Relaxed structures from a DFT study of Bi on As's site at the Ga core of the Lomer edge dislocation in GaAs (F-43m)

They can include metastable forms and reference structures, such as a clean host or a free molecule. Learned potentials proposed many of the starting structures, and made any amorphous part.

The defect in the dipole's cell (As279BiGa280, charge +2), relaxed in r2SCAN:
560
Lattice="19.9079 -20.1493 -2.0116 19.9108 20.1493 1.9971 0 0 16.0337" pbc="T T T"
Ga 19.928 -18.005 -0.006
As 22.014 -16.559 -0.008
As 18.059 -16.509 -0.007
Ga 24.435 -12.279 -0.009
Ga 20.442 -12.25 -0.008
Ga 16.549 -12.145 -0.006
Ga 12.633 -11.982 -0.005
As 26.51 -10.876 -0.01
As 18.534 -10.755 -0.007
As 22.455 -10.813 -0.01
As 10.615 -10.679 -0.004
As 14.64 -10.681 -0.006
Ga 8.605 -6.712 -0.003
Ga 12.625 -6.711 -0.005
Ga 16.518 -6.574 -0.006
Ga 20.386 -6.486 -0.008
Ga 24.386 -6.468 -0.01
Ga 28.472 -6.373 -0.011
Ga 32.579 -6.373 -0.012
As 10.614 -5.427 -0.005
As 6.72 -5.233 -0.003
As 14.51 -5.233 -0.005
As 18.371 -5.047 -0.008
As 22.327 -5.029 -0.009
As 26.361 -4.973 -0.01
As 34.689 -4.973 -0.013
As 30.525 -4.851 -0.012
Ga 8.74 -1.488 -0.005
Ga 12.491 -1.488 -0.006
Ga 5.427 -0.864 -0.016
Ga 15.805 -0.864 -0.021
Ga 1.5 -0.752 -0.001
Ga 19.732 -0.752 -0.008
Ga 23.746 -0.701 -0.009
Ga 37.306 -0.7 -0.014
Ga 27.827 -0.62 -0.011
Ga 33.224 -0.62 -0.013
As 19.537 -19.403 1.998
Ga 18.288 -15.096 1.997
Ga 22.25 -15.137 1.998
As 20.323 -13.669 1.997
As 24.34 -13.731 1.996
As 16.475 -13.517 1.999
Ga 18.539 -9.364 1.997
Ga 22.462 -9.369 1.995
Ga 26.502 -9.384 1.995
Ga 30.525 -9.389 1.996
Ga 10.615 -9.343 2
Ga 14.637 -9.344 2.001
As 8.6 -8.031 2.007
As 12.629 -8.03 2.005
As 16.582 -7.937 1.999
As 20.478 -7.904 1.997
As 24.466 -7.926 1.994
As 28.512 -7.869 1.994
Ga 10.615 -4.105 1.975
Ga 6.788 -3.897 2.016
Ga 14.441 -3.896 2.014
Ga 18.193 -3.645 2.001
Ga 22.147 -3.601 1.996
Ga 26.23 -3.519 1.994
Ga 34.821 -3.519 1.992
Ga 30.525 -3.358 1.993
As 5.088 -2.228 2.014
As 16.141 -2.228 2.01
As 20.065 -2.152 1.999
As 24.069 -2.118 1.996
As 36.981 -2.118 1.991
As 28.228 -2.021 1.994
As 32.822 -2.022 1.992
Ga 8.015 1.843 2.05
Ga 13.216 1.843 2.046
Ga 4.012 2.105 2.013
Ga 17.22 2.105 2.007
Ga 21.213 2.144 1.998
Ga 25.138 2.204 1.996
Ga 35.913 2.205 1.99
Ga 28.795 2.683 1.993
Ga 32.257 2.684 1.992
Bi 10.615 3.032 2.007
As 6.182 3.482 2.003
As 15.049 3.481 2.001
As 19.126 3.59 1.998
As 23.08 3.639 1.997
As 26.774 3.934 1.994
As 34.278 3.936 1.992
As 30.526 4.281 1.993
Ga 8.604 7.74 2.003
Ga 12.629 7.739 2.002
Ga 16.706 7.869 1.999
Ga 20.699 7.898 1.997
Ga 24.592 8.003 1.995
Ga 28.508 8.166 1.994
As 10.617 9.258 2.001
As 14.631 9.273 1.999
As 18.685 9.335 1.998
As 22.608 9.393 1.995
As 26.5 9.466 1.995
Ga 24.624 13.575 1.995
Ga 16.756 13.681 1.999
Ga 20.756 13.662 1.997
As 18.815 15.12 1.997
As 22.77 15.101 1.996
As 8.802 -2.57 2.096
As 12.427 -2.57 2.095
Ga 19.941 -18.003 4.002
As 22.035 -16.561 4.001
As 18.068 -16.51 4.001
Ga 24.431 -12.276 4.001
Ga 20.44 -12.248 4.002
Ga 16.548 -12.144 4.004
Ga 12.632 -11.981 4.004
As 26.501 -10.864 4.006
As 18.532 -10.753 4.003
As 22.453 -10.811 4
As 10.615 -10.676 4.006
As 14.64 -10.682 4.006
Ga 8.627 -6.689 4.007
Ga 12.603 -6.688 4.006
Ga 16.516 -6.575 4.005
Ga 20.384 -6.484 4.002
Ga 24.386 -6.467 3.999
Ga 28.471 -6.372 3.998
Ga 32.58 -6.372 3.997
As 10.614 -5.375 4.013
As 6.718 -5.24 4.022
As 14.511 -5.239 4.02
As 18.37 -5.047 4.007
As 22.326 -5.028 4.001
As 26.361 -4.972 3.998
As 34.689 -4.972 3.996
As 30.525 -4.85 3.997
Ga 5.493 -0.847 4.036
Ga 15.736 -0.846 4.032
Ga 1.514 -0.746 4.01
Ga 19.717 -0.746 4.004
Ga 23.742 -0.7 4
Ga 37.31 -0.699 3.995
Ga 27.826 -0.62 3.998
Ga 33.225 -0.62 3.996
As 3.648 0.694 4.012
As 17.582 0.694 4.005
As 21.602 0.745 4.002
As 25.631 0.818 4
As 35.42 0.819 3.994
As 29.285 1.346 3.997
As 31.769 1.347 3.997
Ga 6.395 4.923 4.017
Ga 14.837 4.922 4.013
Ga 18.89 5.012 4.003
Ga 22.853 5.052 4.001
Ga 26.68 5.304 3.999
Ga 34.372 5.306 3.996
Ga 30.527 5.578 3.997
As 8.562 6.254 4.027
As 12.67 6.253 4.026
As 16.799 6.417 4.004
As 20.817 6.479 4.002
As 24.666 6.63 4
As 28.516 6.837 3.999
As 32.536 6.838 3.997
Ga 14.64 10.765 4.004
Ga 18.679 10.779 4.002
Ga 22.602 10.784 4
Ga 26.504 10.804 4.001
As 16.675 12.223 4.003
As 20.663 12.244 4.002
As 24.558 12.212 4
As 12.63 12.281 4.004
Ga 18.994 16.548 4.002
Ga 22.948 16.503 4.004
As 21.076 17.997 4.003
Ga 9.395 -1.176 4.059
Ga 11.834 -1.176 4.059
As 7.668 0.498 4.054
As 13.561 0.499 4.051
Ga 10.616 4.748 4.134
As 19.547 -19.403 6.006
Ga 18.29 -15.096 6.005
Ga 22.256 -15.137 6.004
As 20.326 -13.671 6.005
As 24.344 -13.731 6.004
As 16.476 -13.518 6.007
Ga 18.536 -9.362 6.007
Ga 22.461 -9.367 6.005
Ga 26.498 -9.377 6.007
Ga 30.525 -9.387 6.003
Ga 10.615 -9.337 6.01
Ga 14.631 -9.337 6.008
As 8.605 -8.022 6.013
As 12.624 -8.021 6.011
As 16.58 -7.936 6.011
As 20.476 -7.903 6.007
As 24.463 -7.921 6.005
As 28.511 -7.866 6.003
Ga 10.615 -4.033 6.016
Ga 6.831 -3.859 6.014
Ga 14.4 -3.858 6.012
Ga 18.187 -3.639 6.013
Ga 22.144 -3.597 6.004
Ga 26.228 -3.518 6.003
Ga 34.823 -3.518 6
Ga 30.525 -3.357 6.001
As 8.791 -2.518 6.014
As 12.439 -2.519 6.014
As 5.092 -2.232 6.03
As 16.138 -2.23 6.025
As 20.062 -2.15 6.007
As 24.067 -2.117 6.004
As 36.983 -2.116 5.999
As 28.227 -2.021 6.002
As 32.823 -2.021 6
Ga 8.168 1.935 6.029
Ga 13.063 1.935 6.026
Ga 4.039 2.101 6.014
Ga 17.192 2.101 6.008
Ga 21.199 2.146 6.005
Ga 25.133 2.205 6.004
Ga 35.918 2.206 5.999
Ga 28.794 2.682 6.002
Ga 32.259 2.684 6.001
As 10.615 3.127 6.049
As 6.227 3.478 6.015
As 15.004 3.477 6.013
As 19.105 3.588 6.006
As 23.073 3.638 6.005
As 26.771 3.933 6.003
As 34.281 3.935 6
As 30.526 4.28 6.001
Ga 8.587 7.755 6.023
Ga 12.646 7.755 6.022
Ga 16.71 7.872 6.009
Ga 20.701 7.9 6.006
Ga 24.593 8.003 6.005
Ga 28.51 8.167 6.003
As 10.617 9.258 6.013
As 14.64 9.285 6.015
As 18.688 9.337 6.007
As 22.61 9.395 6.005
As 26.501 9.466 6.006
Ga 24.625 13.573 6.006
Ga 16.757 13.682 6.007
Ga 20.757 13.664 6.007
As 18.815 15.121 6.007
As 22.771 15.101 6.01
Ga 19.945 -18.002 8.009
As 22.039 -16.561 8.008
As 18.07 -16.511 8.009
Ga 24.434 -12.276 8.007
Ga 20.442 -12.249 8.009
Ga 16.547 -12.143 8.011
Ga 12.632 -11.981 8.011
As 26.509 -10.873 8.006
As 18.533 -10.755 8.01
As 22.455 -10.812 8.007
As 10.615 -10.678 8.012
As 14.639 -10.68 8.011
Ga 8.628 -6.68 8.014
Ga 12.602 -6.678 8.012
Ga 16.504 -6.564 8.011
Ga 20.381 -6.482 8.011
Ga 24.381 -6.462 8.007
Ga 28.471 -6.369 8.006
Ga 32.58 -6.369 8.005
As 10.614 -5.37 8.014
As 6.726 -5.225 8.014
As 14.504 -5.225 8.012
As 18.366 -5.046 8.014
As 22.322 -5.025 8.009
As 26.359 -4.971 8.007
As 34.691 -4.971 8.005
As 30.525 -4.848 8.005
Ga 9.398 -1.224 8.011
Ga 11.832 -1.225 8.011
Ga 5.536 -0.818 8.017
Ga 15.693 -0.817 8.013
Ga 1.527 -0.744 8.016
Ga 19.704 -0.743 8.01
Ga 23.736 -0.699 8.008
Ga 37.315 -0.698 8.003
Ga 27.824 -0.619 8.006
Ga 33.227 -0.619 8.004
As 7.741 0.531 8.017
As 13.488 0.531 8.014
As 3.666 0.698 8.017
As 17.564 0.698 8.011
As 21.593 0.746 8.009
As 25.627 0.819 8.009
As 35.424 0.82 8.003
As 29.284 1.346 8.006
As 31.769 1.347 8.005
Ga 10.616 4.657 8.033
Ga 6.403 4.928 8.017
Ga 14.829 4.927 8.014
Ga 18.885 5.012 8.01
Ga 22.851 5.052 8.009
Ga 26.68 5.304 8.007
Ga 34.372 5.306 8.004
Ga 30.527 5.577 8.006
As 8.58 6.23 8.015
As 12.652 6.229 8.014
As 16.796 6.417 8.011
As 20.815 6.477 8.01
As 24.665 6.629 8.008
As 28.516 6.836 8.007
As 32.536 6.837 8.005
Ga 14.644 10.772 8.016
Ga 18.681 10.781 8.012
Ga 22.605 10.786 8.01
Ga 26.51 10.811 8.008
As 16.679 12.227 8.014
As 20.665 12.245 8.011
As 24.56 12.212 8.012
As 12.63 12.283 8.014
Ga 22.954 16.509 8.016
Ga 18.998 16.552 8.011
As 21.079 17.999 8.011
As 19.546 -19.402 10.013
Ga 18.29 -15.096 10.013
Ga 22.256 -15.137 10.011
As 20.326 -13.671 10.013
As 24.344 -13.732 10.011
As 16.476 -13.518 10.014
Ga 18.536 -9.363 10.013
Ga 22.462 -9.369 10.011
Ga 26.499 -9.378 10.006
Ga 30.525 -9.387 10.006
Ga 10.615 -9.339 10.015
Ga 14.631 -9.338 10.015
As 8.604 -8.025 10.014
As 12.625 -8.023 10.012
As 16.58 -7.937 10.011
As 20.477 -7.906 10.012
As 24.463 -7.922 10.009
As 28.512 -7.867 10.008
Ga 10.615 -4.029 10.01
Ga 6.832 -3.86 10.013
Ga 14.399 -3.859 10.011
Ga 18.179 -3.631 10.012
Ga 22.142 -3.597 10.013
Ga 26.227 -3.518 10.011
Ga 34.824 -3.517 10.009
Ga 30.525 -3.357 10.01
As 8.788 -2.516 10.008
As 12.441 -2.517 10.008
As 5.106 -2.218 10.015
As 16.124 -2.217 10.01
As 20.058 -2.148 10.013
As 24.065 -2.116 10.012
As 36.985 -2.116 10.007
As 28.227 -2.02 10.011
As 32.824 -2.021 10.009
Ga 8.182 1.933 10.004
Ga 13.048 1.934 10.001
Ga 4.048 2.106 10.017
Ga 17.183 2.106 10.01
Ga 21.196 2.146 10.012
Ga 25.132 2.205 10.013
Ga 35.92 2.206 10.007
Ga 28.794 2.682 10.01
Ga 32.259 2.684 10.009
As 10.615 3.118 10.013
As 6.237 3.478 10.017
As 14.994 3.477 10.014
As 19.101 3.588 10.014
As 23.07 3.637 10.013
As 26.771 3.933 10.011
As 34.281 3.935 10.009
As 30.526 4.28 10.01
Ga 8.598 7.739 10.014
Ga 12.635 7.738 10.013
Ga 16.707 7.872 10.014
Ga 20.699 7.899 10.013
Ga 24.594 8.005 10.012
Ga 28.509 8.167 10.01
As 10.617 9.255 10.016
As 14.632 9.276 10.015
As 18.686 9.336 10.015
As 22.608 9.393 10.012
As 26.502 9.467 10.011
Ga 24.637 13.585 10.012
Ga 16.761 13.687 10.016
Ga 20.76 13.666 10.016
As 18.819 15.124 10.015
As 22.774 15.102 10.017
Ga 19.941 -18.003 12.017
As 22.037 -16.561 12.016
As 18.068 -16.51 12.017
Ga 24.432 -12.278 12.014
Ga 20.441 -12.248 12.017
Ga 16.548 -12.145 12.018
Ga 12.632 -11.981 12.02
As 26.502 -10.865 12.008
As 18.532 -10.754 12.018
As 22.454 -10.812 12.015
As 10.615 -10.677 12.02
As 14.64 -10.682 12.017
Ga 8.627 -6.691 12.018
Ga 12.603 -6.69 12.016
Ga 16.516 -6.576 12.016
Ga 20.385 -6.485 12.014
Ga 24.386 -6.467 12.015
Ga 28.471 -6.372 12.013
Ga 32.58 -6.372 12.012
As 10.614 -5.376 12.009
As 6.72 -5.241 12.005
As 14.511 -5.241 12.003
As 18.37 -5.05 12.01
As 22.326 -5.028 12.015
As 26.361 -4.972 12.014
As 34.689 -4.973 12.012
As 30.525 -4.85 12.013
Ga 9.4 -1.182 11.963
Ga 11.831 -1.183 11.963
Ga 5.522 -0.824 12.011
Ga 15.708 -0.823 12.006
Ga 1.523 -0.745 12.023
Ga 19.709 -0.745 12.016
Ga 23.738 -0.699 12.016
Ga 37.314 -0.699 12.011
Ga 27.824 -0.619 12.015
Ga 33.227 -0.62 12.013
As 7.724 0.539 12.005
As 13.506 0.539 12.002
As 3.662 0.7 12.021
As 17.568 0.7 12.014
As 21.594 0.747 12.017
As 25.628 0.819 12.017
As 35.424 0.82 12.011
As 29.285 1.346 12.014
As 31.769 1.348 12.013
Ga 10.616 4.666 11.982
Ga 6.405 4.928 12.015
Ga 14.827 4.928 12.012
Ga 18.885 5.012 12.017
Ga 22.851 5.052 12.017
Ga 26.679 5.304 12.015
Ga 34.372 5.306 12.013
Ga 30.527 5.577 12.014
As 8.579 6.232 12.017
As 12.653 6.232 12.015
As 16.795 6.417 12.018
As 20.814 6.477 12.018
As 24.665 6.629 12.015
As 28.516 6.836 12.015
As 32.536 6.837 12.013
Ga 14.643 10.771 12.015
Ga 18.679 10.779 12.018
Ga 22.605 10.785 12.015
Ga 26.51 10.809 12.015
As 16.678 12.227 12.017
As 20.663 12.242 12.017
As 24.561 12.212 12.012
As 12.63 12.283 12.019
Ga 22.962 16.517 12.016
Ga 19 16.552 12.019
As 21.083 18.001 12.017
As 8.803 -2.573 13.929
As 12.427 -2.574 13.929
As 19.531 -19.402 14.021
Ga 18.288 -15.096 14.022
Ga 22.252 -15.138 14.021
As 20.325 -13.67 14.021
As 24.343 -13.733 14.019
As 16.475 -13.518 14.023
Ga 18.539 -9.364 14.023
Ga 22.463 -9.369 14.02
Ga 26.503 -9.385 14.019
Ga 30.525 -9.389 14.015
Ga 10.615 -9.343 14.026
Ga 14.636 -9.344 14.021
As 8.601 -8.031 14.02
As 12.628 -8.03 14.018
As 16.582 -7.937 14.023
As 20.478 -7.904 14.021
As 24.466 -7.926 14.019
As 28.512 -7.869 14.018
Ga 10.615 -4.108 14.047
Ga 6.791 -3.899 14.011
Ga 14.441 -3.899 14.009
Ga 18.197 -3.65 14.014
Ga 22.147 -3.601 14.02
Ga 26.23 -3.519 14.019
Ga 34.821 -3.519 14.017
Ga 30.525 -3.359 14.018
As 5.086 -2.235 14.005
As 16.144 -2.234 14
As 20.065 -2.152 14.019
As 24.069 -2.117 14.02
As 36.982 -2.117 14.015
As 28.228 -2.021 14.019
As 32.822 -2.022 14.017
Ga 8.188 1.949 13.97
Ga 13.044 1.948 13.967
Ga 4.043 2.102 14.02
Ga 17.189 2.102 14.014
Ga 21.199 2.145 14.02
Ga 25.133 2.205 14.021
Ga 35.918 2.206 14.015
Ga 28.794 2.683 14.018
Ga 32.259 2.684 14.018
As 10.615 3.143 13.977
As 6.236 3.48 14.021
As 14.995 3.479 14.019
As 19.102 3.588 14.021
As 23.072 3.638 14.021
As 26.771 3.933 14.019
As 34.281 3.935 14.017
As 30.526 4.28 14.018
Ga 8.588 7.755 14.011
Ga 12.645 7.755 14.01
Ga 16.708 7.871 14.021
Ga 20.701 7.9 14.021
Ga 24.592 8.003 14.019
Ga 28.51 8.167 14.019
As 10.617 9.258 14.02
As 14.639 9.284 14.017
As 18.687 9.336 14.023
As 22.609 9.395 14.02
As 26.501 9.465 14.017
Ga 24.626 13.572 14.017
Ga 16.757 13.682 14.023
Ga 20.756 13.663 14.02
As 18.815 15.12 14.021
As 22.771 15.099 14.014
Ga 10.615 4.748 15.915
As 7.621 0.578 15.998
As 13.61 0.577 15.995
As 3.623 0.71 16.032
As 17.608 0.71 16.026
As 21.609 0.747 16.025
As 25.633 0.819 16.025
As 35.419 0.819 16.019
As 29.285 1.347 16.023
As 31.768 1.348 16.022
Ga 6.4 4.923 16.026
Ga 14.832 4.922 16.023
Ga 18.888 5.011 16.026
Ga 22.853 5.052 16.026
Ga 26.68 5.304 16.023
Ga 34.372 5.306 16.021
Ga 30.527 5.578 16.022
As 8.563 6.255 16.009
As 12.668 6.254 16.008
As 16.797 6.415 16.027
As 20.816 6.478 16.025
As 24.665 6.63 16.024
As 28.516 6.836 16.023
As 32.536 6.838 16.021
Ga 14.639 10.764 16.028
Ga 18.679 10.779 16.027
Ga 22.602 10.784 16.025
Ga 26.504 10.804 16.022
As 16.675 12.223 16.028
As 20.663 12.244 16.025
As 24.559 12.211 16.024
As 12.63 12.28 16.028
Ga 18.995 16.548 16.026
Ga 22.944 16.499 16.017
As 21.077 17.997 16.023
